Formula; Symmetry; System; Method; Remark; Result; observed
GeSi3O8; P3m1; -; MACE-MPA-0+D3(BJ) (machine-learned potential); -; cell volume per atom 18.1 Å^3/atom; -
PtS2; -; sheet, +2.4% biaxial strain in its plane; PBE; -; "strain energy 13.91 meV per atom; mean normal membrane stress (tension positive) 2.475 N/m"; -
ZrS₂ (zirconium sulfide); P4₂/nmc; -; LDA; doubtful: it includes the strain energy of another functional's geometry; energy relative to the Fm3̄m phase -61.73 meV per atom; -
SnSi7C8; Cm; at 3 GPa; HSE06@PBE; -; calculated band gap 2.53 eV; -
Li2TaNbO6; C2; +3% uniaxial strain along [001]; PBEsol; -; "strain energy 2.610 meV per atom; uniaxial tensile stress (negative in compression) 2.788 GPa"; -
Co2InSb; P21; +1.5% uniaxial strain along [001]; PBEsol; -; cell volume per atom 15.2 Å^3/atom; -
cristobalite-type GeO₂; P4₁2₁2; -; CHGNet 0.3.0 (machine-learned potential); -; bulk elastic modulus 20 GPa; GeO2 (tetragonal, P42/mnm): bulk modulus 259 GPa
Co₂AgAl₃ intermetallic; Cm; -; PBEsol; -; electronic DOS in a window of about ±0.2 eV centered on the Fermi energy 0.538 states/eV per atom; -